Formula, Space group, Case, Functional, Remark, Surface energy per unit area [J/m²]
CdIn2SnAs4 (103), I-42m, -, DFT-r2SCAN, -, 0.62
AgZn2InS4 (105), I-4, -, DFT-r2SCAN, -, 0.60
KCaBiCl6 (0001), P-31c, -, DFT-r2SCAN, may be polar, 0.31
BiMoO4 (102), Cmcm, -, DFT-r2SCAN, -, 0.81
Rb2Te3 (101), Pnma, -, DFT-r2SCAN, -, 0.16
ZrMo2Al4 (112), I4/mmm, -, DFT-r2SCAN, -, 2.13
Cu2Al2Te3S (11-1), C2, -, DFT-r2SCAN, -, 0.41
perovskite CaSnO3 (140), -, -, DFT-r2SCAN, -, 1.51
Mo3Pd2N (100), P4_132, -, DFT-r2SCAN, -, 2.71
Ti6ON (10-11), P-31c, -, DFT-r2SCAN, -, 2.37
K2W2O7 (010), P2_1/c, -, DFT-r2SCAN, -, 0.21
BaAu3Cd2, Cmcm, (310) surface, DFT-r2SCAN, -, 0.70
BaZnPb (11-24), P6_3/mmc, -, r2SCAN+rVV10, -, 0.73
SrWN3 (010), P1, -, r2SCAN+rVV10, may be polar, 1.43
TiMoAs2 (102), Pmc2_1, -, DFT-r2SCAN, -, 1.48
Li2HgBi, I4/mmm, (112) surface, r2SCAN+rVV10, -, 0.53
PrRhIn4 (100), Cmcm, -, r2SCAN+rVV10, -, 1.23
Ga4SnSb2Se (101), I-42m, -, DFT-r2SCAN, -, 0.61
Y4As3 (0001), R-3m, -, r2SCAN+rVV10, -, 1.07
LiYPdGe2 (213), I-4m2, -, DFT-r2SCAN, -, 1.24
Sr3Ag4Ga4, Immm, (101) surface, DFT-r2SCAN, -, 0.78
LiSn2Te3 (01-13), P-3m1, -, r2SCAN+rVV10, -, 0.38
δ-Pd2Al3 (11-20), P-3m1, -, r2SCAN+rVV10, -, 1.71
Hg8In (210), I4/mmm, -, r2SCAN+rVV10, perhaps lowered by a distortion, 0.47